Calculated properties

[CCSD(T)//ωB97X-D3(BJ)] the gas-phase dissociative ionization e⁻ + Se(OiPr)2 → Se(OiPr) + OiPr⁺ (rearranged) + 2 e⁻ (remark: not checked against measurements): thermochemical threshold at 0 K = 8.27 eV
[r2SCAN-D4//ωB97X-D3(BJ)] the gas-phase dissociative electron attachment e⁻ + Sc(OH)(OEt)2 → Sc(OH)(OEt)⁻ + OEt (remark: not checked against measurements; a structure keeps a stray imaginary mode): thermochemical threshold at 0 K = 4.20 eV
[CCSD(T)//ωB97X-D3(BJ)] gas-phase dissociative ionization e⁻ + AlBr3(thf) → AlBr3⁺ + THF + 2 e⁻, thf: tetrahydrofuran (remark: not checked against measurements): thermochemical threshold at 0 K = 12.14 eV
[r2SCAN-D4//ωB97X-D3(BJ)] gas-phase dissociative ionization e⁻ + YH(OiPr)2 → Y(OiPr)2⁺ + H + 2 e⁻ (remark: not checked against measurements): thermochemical threshold at 0 K = 8.07 eV
[r2SCAN-D4//ωB97X-D3(BJ)] the gas-phase dissociative ionization e⁻ + Sb(NEtMe)2(OH) → Sb(NEtMe)(OH)⁺ + NEtMe + 2 e⁻ (remark: not checked against measurements): thermochemical threshold at 0 K = 8.39 eV
[B2GP-PLYP-D3(BJ)//ωB97X-D3(BJ)] gas-phase dissociative electron attachment e⁻ + CrO2(OH)(OtBu) → CrO2(OH)⁻ + OtBu (remark: not checked against measurements; the double hybrid and the other functionals disagree): thermochemical threshold at 0 K = 2.25 eV
[r2SCAN-D4//ωB97X-D3(BJ)] gas-phase dissociative ionization e⁻ + Sn(NMe2)4 → Sn(NMe2)3 + NMe2⁺ (rearranged) + 2 e⁻ (remark: not checked against measurements): thermochemical threshold at 0 K = 7.86 eV
[ωB97M-V//ωB97X-D3(BJ)] gas-phase dissociative electron attachment e⁻ + NiMe2(cod) → NiMe(cod) + CH3⁻, cod: 1,5-cyclooctadiene (remark: not checked against measurements): thermochemical threshold at 0 K = 1.68 eV